Q: What does anisotropic Eliashberg theory in PBEsol give for Re2AlSi2 (space group I4/mmm)?
A: The superconducting critical temperature T_c (anisotropic Migdal–Eliashberg) is 1.1 K.

Task: estimate the r2SCAN+rVV10 result for PbAl3Te4 (space group P-3m1).
Answer: ρ 5.01 g cm⁻³, E_compound − E_competing phases 65 meV atom⁻¹ and E_coh per atom 3.43 eV/atom

Task: estimate the DFT-r2SCAN result for Y2SiO4(CN2) (space group P-1).
Answer: ion-clamped dielectric constant 3.72

Task: estimate the r2SCAN+rVV10 result for Zr2CI2 (space group P-3m1).
Answer: V/N 23 Å³/atom

Q: What does r2SCAN+rVV10 give for Rb2Pt3S4 (space group Fmmm)?
A: The ΔH_f is -0.8 eV/atom.

Task: estimate the a symmetry test for piezoelectricity result for Sr6MgH12Br2 (space group P-3).
Answer: unsigned longitudinal piezoelectric modulus d in the c direction 0.0 pC/N, maximum thickness-extensional electromechanical coupling k_t² 0.0 %, maximum longitudinal piezoelectric strain coefficient 0.0 pC/N, piezoelectric coefficient e_33 along the direction of its maximum 0.00 C/m², maximum e31,f 0.00 C/m² and highest longitudinal piezoelectric g constant 0 mV m/N

Q: What does r2SCAN+rVV10 give for Rb2CuRhBr6 (space group P-3m1)?
A: The V/N is 28 Å³/atom.

Task: estimate the DFT-r2SCAN result for CaZnAl2 (space group Cmcm).
Answer: net spin moment 0.0 μB/atom

Q: What does DFT-r2SCAN give for AgCu2SbTe4 (space group I-42m)?
A: The ρ is 6.09 g cm⁻³, the E_coh per atom is 2.87 eV/atom and the DOS(E_F) is 0.128 per eV per atom.

Q: What does DFT-r2SCAN give for SrAl2O(BO3)2 (space group R-3c)?
A: The ρ is 2.73 g cm⁻³, the E_compound − E_competing phases is 21 meV atom⁻¹ and the E_coh per atom is 6.50 eV/atom.

Task: estimate the DFT-PBE result for K2As2P (space group C2/m).
Answer: ΔH_f -0.4 eV/atom

Q: What does DFT-HSE06 give for MgPd(SO4)2 (space group P21/c)?
A: The theoretical E_g (direct) is 3.28 eV.

Task: estimate the DFT-r2SCAN result for Pt2AgB (space group P-6m2).
Answer: ρ 15.14 g cm⁻³ and DOS(E_F) 0.466 per eV per atom

Task: estimate the DFT-r2SCAN result for Ba2Pb(PO4)2 (space group R-3m).
Answer: ρ 5.98 g cm⁻³, E_compound − E_competing phases 11 meV atom⁻¹ and E_coh per atom 5.58 eV/atom

Task: estimate the an independent-particle absorption spectrum (r2SCAN+rVV10, shifted to HSE06's gap) result for K2Lu2HfO6 (space group C2/m) (gap: HSE06, wavelength: 589, thickness: 500).
Answer: theoretical blueshift of the optical absorption onset from the electronic band gap 0.08 eV, polarization-dependent absorption edge shift 0.20 eV, optical absorption coefficient α at 589 nm 0.00 per μm, photovoltaic efficiency limit for an absorber thickness of 500 nm 0.0 %, RI at 589 nm 1.83 and birefringence value (Δn) at λ = 589 nm 0.104

Task: estimate the DFT-r2SCAN result for PaNi (space group Cmcm).
Answer: V/N 18 Å³/atom